{"compound": "Ru8Si9Ge3", "space_group": "C2", "method": "PET-MAD-S 1.6 (machine-learned potential)", "remark": "doubtful: the cell and its end members may not have kept one structure", "ΔH_mix relative to Ru2Ge3 (P-4c2) and Ru2Si3 (P-4c2) [meV atom⁻¹]": 17.89}
{"compound": "Sc2HfRu3(101)", "space_group": "P4/mmm", "system": "slab thickness = 9.1 Å", "method": "DFT (r2SCAN)", "DOS within ~0.2 eV of EF [states/eV per atom]": 0.735}
{"compound": "NiAuIn2", "space_group": "P-3m1", "system": "(11-20) surface, 6.2 Å film", "method": "hybrid DFT (HSE06)", "calculated Eg [eV]": 0.00}
{"compound": "MgCr2Te4", "space_group": "I41/amd", "system": "Co-on-Cr substitution, substitution level 1/8", "method": "PBEsol+SOC", "remark": "doubtful: the moment doesn't fit the electron count, so bands are partly filled on this k-mesh", "total magnetic moment per cell [μB]": 21.22, "maximum site-projected spin moment [μB]": 3.078, "maximum absolute local orbital moment [μB]": 0.026}
{"compound": "Ir3ZnGa2", "space_group": "P4/mmm", "system": "Cd-on-Zn substitution, substitution level 1/4", "method": "BEEF-vdW", "DOS within ~0.4 eV of EF [states/eV per atom]": 0.216}
{"compound": "VSe2N3Cl2", "space_group": "P-1", "method": "rev-vdW-DF2", "mh* (harmonic average over directions) [m_0]": 2.815}
{"compound": "BaH4O2Br2", "space_group": "C2/c", "method": "HSE12s", "calculated minimum direct band gap [eV]": 5.774}
{"compound": "RuIrO4", "space_group": "Cmmm", "method": "SevenNet-l3i5 (machine-learned potential)", "lowest optical-branch frequency at the BZ center (negative for an imaginary mode) [cm^-1]": 122.7}